First-principles data

Task: estimate the r2SCAN result for La5RuAg (C2/c, no. 15).
Answer: E_form -0.1 eV/atom